Computed values

Formula & System & Theory & COM distance from the sheet midplane [Å] & Acute angle of the molecular axis to the layer normal [degrees] & Bader charge of the molecule [e] & Smallest separation between nitrogen in the molecule and carbon in the sheet [Å] & N–N bond length of the molecule [Å] & Maximum displacement of the membrane atoms [Å] \\
\hline
one N2 molecule on free-standing pristine graphene & physisorbed configuration & r2SCAN+rVV10 & 3.21 & 90 & -0.01 & 3.33 & 1.099 & 0.02 \\